DFT results

Q: What does r²SCAN molecular dynamics give for the recoil ejection of Cl from the surface of AlN(0001), with NH2 on three in four of the top Al atoms and NH3 on the rest, then modified (NH2 replaced by Cl: 1.0 per nm²) (chlorine at a depth of 0.22 Å from the slab's highest atom, attached through 1 Cl–Al bond, recoiling perpendicularly outward, 0 K, 1.00 nm² cell) (remark: not checked against measurements)?
A: The outward E_kin of Cl after escape (estimate for 7.106 eV recoil) is 0.41 eV and the outward E_kin of Cl after escape (estimate for 7.78 eV recoil) is 1.13 eV.